Calculated properties

- cubic Y₂PtPd (space group Fm3̄m): WC density of states within about 0.2 eV of the Fermi level 0.583 states/eV per atom, mean Fermi velocity 6.517 10⁵ m/s
- monoclinic ZnPt₂Si₂ (space group C2/m): WC density of states within about 0.2 eV of the Fermi level 0.289 states/eV per atom, Drude plasma energy (mean over directions) 4.417 eV, resistivity times mean free path, ρλ (mean over directions) 17.16 10⁻¹⁶ Ω m²
- orthorhombic La₂PdCu₃ (space group Pmm2): r²SCAN density of states within about 0.2 eV of the Fermi level 0.643 states/eV per atom, Drude plasma energy (mean over directions) 4.446 eV, resistivity times mean free path, ρλ (mean over directions) 12.84 10⁻¹⁶ Ω m²
- trigonal RuCuAl (space group P3̄m1): r²SCAN+SOC density of states within about 0.2 eV of the Fermi level 0.566 states/eV per atom
- orthorhombic Ti₅Ge (space group Cmmm): PBEsol density of states within about 0.2 eV of the Fermi level 1.159 states/eV per atom, Drude plasma energy (mean over directions) 2.704 eV, resistivity times mean free path, ρλ (mean over directions) 16.22 10⁻¹⁶ Ω m²
- tetragonal MoGaSb (space group I4mm), on the lattice of MoAlSb: HSE06 density of states within about 0.2 eV of the Fermi level 0.065 states/eV per atom
- monoclinic PbZn₃Se₂Te₂ (space group Cm): PBEsol density of states within about 0.2 eV of the Fermi level 0.209 states/eV per atom
- tetragonal ScPt₂Zn (space group I4/mmm): HSE12s density of states within about 0.2 eV of the Fermi level 0.239 states/eV per atom, mean Fermi velocity 9.057 10⁵ m/s
- BaCuGaGe2 (space group I-4m2), on the lattice of BaAgGaGe2: optPBE-vdW density of states within about 0.2 eV of the Fermi level 0.349 states/eV per atom
- hexagonal Lu₄SnC₂Sb (space group P6̄m2), on the lattice of Sc4SnC2Sb: PBEsol density of states within about 0.2 eV of the Fermi level 0.319 states/eV per atom
- LaAg5 (space group F-43m): WC density of states within about 0.2 eV of the Fermi level 0.569 states/eV per atom
- trigonal SrMn₂Sb₂ (space group P3̄m1), +2% biaxial strain in the (0001) plane: PBEsol (remark: not the ground state) density of states within about 0.2 eV of the Fermi level 1.283 states/eV per atom, spin polarisation near the Fermi level -52.01 %, largest spin moment on one atom 3.439 μB, energy relative to the unstrained cell 5.009 meV/atom, mean in-plane stress, positive in tension 1.130 GPa
- orthorhombic Ta₅V (space group Cmmm), +0.75% biaxial strain in the (010) plane: WC density of states within about 0.2 eV of the Fermi level 1.482 states/eV per atom
- tetragonal Mo₅RhAl₂ (space group P4̄m2): vdW-DF2 density of states within about 0.2 eV of the Fermi level 0.782 states/eV per atom
- B1 cadmium monoxide, +1.2% biaxial strain in the (001) plane: BLYP density of states within about 0.2 eV of the Fermi level 0.264 states/eV per atom, mean Fermi velocity 2.066 10⁵ m/s, energy relative to the unstrained cell 2.120 meV/atom, mean in-plane stress, positive in tension 1.936 GPa
- Ta8Hg (space group I4/mmm): optPBE-vdW density of states within about 0.2 eV of the Fermi level 0.865 states/eV per atom
- rhombohedral Sn₂Zn₃SeTe₄ (space group R3̄m): LDA (remark: doubtful) density of states within about 0.2 eV of the Fermi level 0.221 states/eV per atom
- rhombohedral Ba₂PdCu (space group R3m): optPBE-vdW density of states within about 0.2 eV of the Fermi level 0.877 states/eV per atom, mean Fermi velocity 3.298 10⁵ m/s
- rhombohedral MgSn₂ (space group R32): vdW-DF-cx (remark: doubtful) density of states within about 0.2 eV of the Fermi level 0.481 states/eV per atom
- L12 CrPd₃ (space group Pm3̄m): r²SCAN+SOC (remark: not the ground state) density of states within about 0.2 eV of the Fermi level 1.370 states/eV per atom, largest spin moment on one atom 3.460 μB, largest orbital moment on one atom, in size 0.041 μB
- NbNiCuAl (space group P63mc): HISS density of states within about 0.2 eV of the Fermi level 0.300 states/eV per atom
- Pb (space group Im-3m): HSE06 density of states within about 0.2 eV of the Fermi level 0.524 states/eV per atom, mean Fermi velocity 14.96 10⁵ m/s
- RbKSn2Sb2 (space group P4mm): r²SCAN+D3(BJ) density of states within about 0.2 eV of the Fermi level 0.429 states/eV per atom
- tetragonal ZrZnGe₂ (space group P4/nmm): PBEsol (remark: doubtful) density of states within about 0.2 eV of the Fermi level 0.215 states/eV per atom
- cubic ZrNbV₄ (space group F4̄3m), +0.5% uniaxial strain along [111]: PBEsol density of states within about 0.2 eV of the Fermi level 1.719 states/eV per atom, energy relative to the unstrained cell 0.056 meV/atom, uniaxial stress, positive in tension 0.204 GPa
- AgCuPS4 (space group I-4), -3% biaxial strain in the (001) plane: AM05 density of states within about 0.2 eV of the Fermi level 0.808 states/eV per atom
- tetragonal Pd₄AgGaP (space group P4/mmm): HSE06 density of states within about 0.2 eV of the Fermi level 0.306 states/eV per atom
- hexagonal Pt₂Si₃ (space group P6₃/mmc): HSEsol density of states within about 0.2 eV of the Fermi level 0.211 states/eV per atom
- ZrPtGeSi (space group Pmn21): HSE06 density of states within about 0.2 eV of the Fermi level 0.220 states/eV per atom
- orthorhombic Sc₂HfTe₄ (space group Cmmm): r²SCAN density of states within about 0.2 eV of the Fermi level 0.595 states/eV per atom
- VCrNi8 (space group P4/m), -2.4% biaxial strain in the (001) plane: PBEsol density of states within about 0.2 eV of the Fermi level 1.336 states/eV per atom, energy relative to the unstrained cell 12.33 meV/atom, mean in-plane stress, positive in tension -8.038 GPa
- monoclinic Ti₄GaSn (space group C2/m): r²SCAN density of states within about 0.2 eV of the Fermi level 0.588 states/eV per atom, Drude plasma energy (mean over directions) 3.389 eV, resistivity times mean free path, ρλ (mean over directions) 17.36 10⁻¹⁶ Ω m²